DFT results

At the HSE06 on r2SCAN geometries level, an O atom (bonded to 2 In, 1 Ga and 1 Zn at 2.02 to 2.24 Å) in amorphous InGaZnO_x (In/Ga/Zn molar ratio 3/1/2) (defect-free quenched configuration #2) (remark: such values missed their lab check; a learned potential made the glass) shows a ¹⁷O C_Q of 2.01 MHz.
According to transition-state theory on HSE06-D3(BJ)//r2SCAN+rVV10, the etch step (*O)2SiF2 + HCl(g) → (*O)SiClF2 + *OH (HCl breaking the Si-O back bond; once the site has reacted with 1 HF) on amorphous SiO$_{2}$ with an OH coverage of 4.1 nm⁻² (initial bond lengths at one Si site: Si–F 1.57 and 1.57 Å, Si–O 1.61 and 1.61 Å, cell area 1.45 nm²) (remark: r2SCAN+rVV10 missed its lab check on barriers; one patch of a glass that a learned potential made; one site of one small amorphous model; the surface is metastable, as it has a lower form) has a log10 of the rate per vacant site in s⁻¹ for barrier crossing from the gas phase, 1 Torr and 25 °C of -15.2, a log10 of the rate per vacant site in s⁻¹ for barrier crossing from the gas phase, 1 Torr and 250 °C of -8.0, a log10 of the rate per vacant site in s⁻¹ for barrier crossing from the gas phase, 1 Torr and 600 °C of -4.1, a log10 of the rate coefficient in s⁻¹ for crossing the activation barrier from the adsorbed state, 25 °C of -12.9, a log10 of the rate coefficient in s⁻¹ for crossing the activation barrier from the adsorbed state, 250 °C of -2.3 and a log10 of the rate coefficient in s⁻¹ for crossing the activation barrier from the adsorbed state, 600 °C of 3.3.
According to transition-state theory on rev-vdW-DF2//r2SCAN+rVV10, the reaction O-H* + MoCl5 → O-MoCl4* + HCl at a full inhibitor layer of phenol (bound by phenol + OH* → C6H5O* + H2O; 3.6 per nm²) on amorphous Al$_{2}$O$_{3}$ with 7.2 OH/nm² (supercell area 1.11 nm², p$_{gas}$ = 10 Pa) (remark: not checked against measurements; from a constrained structure, not a true saddle; one patch of a glass that a learned potential made; the slab has a lower form; with estimated vibrations) has a log10 of the forward rate constant from the adsorbed state (s⁻¹) at 400 °C of -6.3.
At the RPBE//rev-vdW-DF2 level, conversion of adsorbed cyclo[CCCHCHCH] to adsorbed CHCHCCCH on CoSi(100) terminated by both Co and Si (remark: not checked against measurements) shows a reaction energy at infinite separation of the adsorbed species of 0.04 eV.
At the r2SCAN meta-GGA level, an O atom (bonded to 3 Ga; 2.84 Å from the defect) at an O vacancy holding one H (charge +1; as H on metal; the missing O was bonded to 3 Ga; nearest metals Ga at 1.8 Å, Ga at 2.0 Å, Ga at 2.1 Å, Ga at 2.8 Å and Ga at 3.4 Å) in amorphous InGaZnO_x (In/Ga/Zn molar ratio 1/4/1) (remark: not checked against measurements; a learned potential made the glass; without the cell's charged background, about 0.2 eV higher per unit of positive charge; with the core hole its sign may differ) shows an O 1s XPS binding energy shift (initial-state approximation) referenced to the mean of all O sites in the defect-free film of 0.20 eV and an initial-state O 1s core-level binding energy shift relative to the same atom in the defect-free structure of -0.03 eV.
At the LAK on r2SCAN geometries level, an H atom (neighbours Zn at 1.60 Å (which has 2 O), In at 2.01 Å (5 O); nearest O at 2.81 and 2.82 Å) at an O vacancy holding one H (charge 0; as H on metal; the missing O was bonded to 2 In, 1 Ga and 1 Zn; nearest metals Zn at 1.6 Å, In at 2.1 Å, In at 2.7 Å, Ga at 3.2 Å and Zn at 3.5 Å) in a-InGaZnO$_{4}$ at a low density of 5.53 g/cm³ (remark: not checked against measurements; a learned potential made the glass; this form is never the stable one in HSE06) shows a ¹H a$_{iso}$ of 196 MHz, a ¹H A-tensor principal value (smallest by absolute value) of 191 MHz, a ¹H hyperfine interaction along the principal axis of second-strongest coupling of 192 MHz and a largest-magnitude principal value of the ¹H hyperfine tensor of 205 MHz.
According to HSE06 ΔSCF on r2SCAN+rVV10 geometries, an N atom (bonded to 2 C and Al, and to Si of the surface; one of 2 alike) of intact adsorbed Al(NMe2)3 on clean (100) surface of silicon with p(2×2) ordering of buckled dimers (0.85 nm⁻² coverage) (remark: its lab check passed, but had no case like this) has a N 1s core-level binding energy (CLBE, from the surface's pre-adsorption vacuum level, aligned to one measured peak) of 404.68 eV.
At the ωB97M-V//ωB97X-D3(BJ) level, the gas-phase dissociation pyrrole⁺ → C4H4N⁺ (SMILES C1=C[N]C=C1) + H (remark: not checked against measurements; a ground state's spin is unsure) shows an energy change on dissociation at 0 K of 4.97 eV.
According to transition-state theory on r2SCAN+rVV10, the reaction [S]* + MoO2Cl2 → Cl* + [S]MoO2Cl* at a full inhibitor layer of butanethiol (bound by BuSH → C4H9* + S* + ½ H2; 2.7 per nm²) on bare tungsten(110) (supercell area 1.48 nm², p$_{gas}$ = 10 Pa) (remark: not checked against measurements; from a constrained structure, not a true saddle; the adsorbed precursor is ionized, so this holds only at about one per cell; the product can fall back, so it assumes a further step that takes 1 s; the top may be a constrained point on the way into the layer; with estimated vibrations) has a log10(r$_{net}$ / s⁻¹) per site at 250 °C, competing reactions neglected of -8.1, a log10(r$_{net}$ / s⁻¹) per site at 400 °C, competing reactions neglected of -9.4 and a log10(r$_{net}$ / s⁻¹) per site at 550 °C, competing reactions neglected of -10.3.
At the r2SCAN + T-matrix and Boltzmann transport level, Mg substituting for Si (Mg$_{\mathrm{Si}}$) in 3C-SiC (F$\bar{4}$3m) (-2 charge state, 1 × 10²⁰ defects per cm³, at 300 K within the relaxation time approximation, excluding scattering by free carriers) (remark: this method missed its lab check on dopants that give free carriers; the defect's scattering is probably a little low; may not be converged in the phonon mesh) shows a frequency up to which the spectral thermal conductivity integrates to 50% of κ$_{lat}$ of 3.8 THz and a MFP below which phonons contribute 50% of the lattice thermal conductivity of 990 nm.
At the rev-vdW-DF2 level, the surface step H$_{2}$* + F* → HF* + H* over Si-terminated TaSi$_{2}$(10$\bar{1}$2) (remark: this method missed its lab check; DFT didn't follow the whole path) shows an energy barrier measured from the isolated adsorbed reactants of 1.07 eV.
According to r2SCAN+rVV10, polar orthorhombic (Pca21) Hf$_{0.5}$Zr$_{0.5}$O$_{2}$ with Ga on 6.25% of the cation sites and Ta on 6.25% of the cation sites (relaxed lattice parameters and positions (zero stress), one Hf$_{14}$Zr$_{14}$Ga$_{2}$Ta$_{2}$O$_{64}$ SQS, no configurational averaging) (remark: not checked against measurements) has a bulk modulus (Voigt–Reuss–Hill average) of 202 GPa and a shear modulus (Voigt–Reuss–Hill average) of 106 GPa.
At the transition-state theory on rev-vdW-DF2//r2SCAN+rVV10 level, the reaction RuCp2 → C10H9Ru* + H* (by C-H scission, on the surface's metal atoms; RuCp2 = bis(cyclopentadienyl)ruthenium) at a full inhibitor layer of trimethoxy(propyl)silane (bound by Si(nPr)(OMe)3 → SiC5H13O2* + CH3O*; 1.7 per nm²) on pristine TiN(100) (supercell area 1.78 nm², p$_{gas}$ = 10 Pa) (remark: not checked against measurements; assumes that the H is carried off; no saddle was found; the products lie above the transition state; with estimated vibrations) shows a log10(r$_{net}$ / s⁻¹) per site at 150 °C, competing reactions neglected of -21.2, a log10(r$_{net}$ / s⁻¹) per site at 250 °C, competing reactions neglected of -16.9 and a log10(r$_{net}$ / s⁻¹) per site at 350 °C, competing reactions neglected of -14.0.
According to B2GP-PLYP-D3(BJ)//ωB97X-D3(BJ), the gas-phase dissociative ionization e⁻ + Rh(C5Me5)(C2H4) → Rh(C2H4) + C5Me5⁺ + 2 e⁻ (remark: not checked against measurements) has a 0 K thermochemical threshold energy of 10.39 eV.
According to harmonic transition-state theory on RPBE//rev-vdW-DF2, amidinate ligand loss Al(Me-amd)(C$_{2}$H$_{5}$)$_{2}$* → Al(C$_{2}$H$_{5}$)$_{2}$* + Me-amd* on mixed Al/Sc-terminated Al$_{3}$Sc(111) (Me-amd: N,N'-dimethylacetamidinate) has a log10(k$_{rev}$/s⁻¹) at 300 °C, per site at unit coverages of 10.1 and a log10 γ at 300 °C, γ = reaction probability per gas-surface collision of -13.5.
According to r2SCAN meta-GGA, Mn on Mo's site in Mo (Im-3m) (remark: it's magnetic in only some functionals) has a ΔV$_{rel}$, 216-site supercell of -1.7 Å^3, a shortest defect–Mo distance of 2.75 angstrom, a Bader charge of the Mn defect atom of 0.26 e and a local magnetic moment of the Mn defect atom, positive when parallel to the cell's total moment of 3.36 μB.
According to r2SCAN+rVV10, a short-circuited Ti(0001)/wurtzite Al$_{0.67}$Sc$_{0.33}$N(0001)/Ti(0001) capacitor (8 cation planes thick, ordered alloy with zigzag chains of the rarer cation, hcp Ti strained to fit the film, single domain, planes counted from the interface that the polarization points away from) (remark: not checked against measurements; an electrode reconstructed; an interface reacted) has a DOS at the Fermi level in cation layer 1 of 0.099 per eV per cation, a DOS at the Fermi level in cation layer 2 of 0.0097 per eV per cation, a DOS at the Fermi level in cation layer 3 of 0.0011 per eV per cation, a DOS at the Fermi level in cation layer 4 of 0.00030 per eV per cation, a DOS at the Fermi level in cation layer 5 of 0.00058 per eV per cation and a DOS at the Fermi level in cation layer 6 of 0.0056 per eV per cation.
At the GGA-PBEsol level, random substitution of cobalt by aluminum in CoAl (Pm$\bar{3}$m) (concentration 6% on the cobalt sublattice, 2.8 per 100 sites overall) shows a typical spacing from one cobalt atom to the closest other cobalt atom of 2.82 angstrom, a typical d$_{NN}$(Co→Al) of 2.43 angstrom and a typical spacing from one aluminum atom to the closest other aluminum atom of 2.76 angstrom.
According to HSE06 on r2SCAN geometries, an O atom (bonded to 1 Ga and 2 Zn at 1.82 to 1.92 Å) in Ga-Zn-O in the amorphous phase (Ga:Zn at. ratio 1:2) (defect-free quenched configuration #2) (remark: such values missed their lab check; a learned potential made the glass; the sign means little, as η is near 1) has a ¹⁷O C_Q of 5.69 MHz.
According to ωB97M-V//ωB97X-D3(BJ), the gas-phase dissociation IrCp(CO)(NMe3)⁺ → IrCp(CO) + NMe3⁺ (remark: not checked against measurements; a ground state's spin is unsure) has an energy change on dissociation at 0 K of 3.59 eV.
At the DD-PBE0 level, an O vacancy in amorphous In-Ga-Zn oxide (In:Ga:Zn = 1:3:2) (168-atom sample no. 2, Fermi level at the conduction band minimum, against ½O2) (remark: a learned potential made the glass; not checked against measurements) shows an E$_{form}$,min + E$_{mig}$ (long-range), charge +2 of 5.56 eV.
According to r2SCAN with a full core hole, an O atom (neighbours Ga at 1.86 Å (which has 5 O), Ga at 1.89 Å (4 O), Ga at 1.89 Å (4 O)) in a-Ga$_{2}$O$_{3}$ (defect-free, melt-quenched sample 3, broadened by 1 eV, energy scale aligned to the experimental peak of ZnO) (remark: not checked against measurements; a learned potential made the glass) has an O K-edge XANES peak height (absolute cross section, peak 1 of 2) of 1.18 Mb and a σ$_{abs}$ at O K-edge peak 2 of 2 of 1.54 Mb.
At the HSE06 hybrid DFT level, an O–O defect pair (O$_{\mathrm{N}}$–O$_{\mathrm{i}}$) in beta-Si$_{3}$N$_{4}$ (minimum-energy configuration at every charge state) (remark: not checked against measurements) shows a formation energy relative to the unstrained crystal at -1.5% hydrostatic volume strain, charge -3, Fermi energy at the valence band edge of 120 meV, a formation energy relative to the unstrained crystal at +1.5% hydrostatic volume strain, charge -3, Fermi energy at the valence band edge of -132 meV, a formation energy at +2% (001) biaxial strain relative to the unstrained crystal, charge state -3, Fermi level at the valence band maximum of -439 meV, a ΔE$_{form}$ (-1% strain, uniaxial stress ∥ [100], q = -3, E$_{F}$ at VBM, most stable orientation) of -69 meV and a ΔE$_{form}$ (+1% strain, uniaxial stress ∥ [100], q = -3, E$_{F}$ at VBM, most stable orientation) of -135 meV.
According to r2SCAN+rVV10, a short-circuited Pt(001)/BaTiO$_{3}$(001)/Pt(001) capacitor with a tetragonal P4mm film (21 cation planes thick, ending in BaO, fcc Pt strained to fit the film, abrupt single-domain model) (remark: not checked against measurements) has a second in-plane principal strain ε$_{2}$ of the electrode lattice-matched to the film (tension positive) of 0.8 % and an electrode ε$_{1}$ (higher principal value, matched to film, tensile +) of 0.8 %.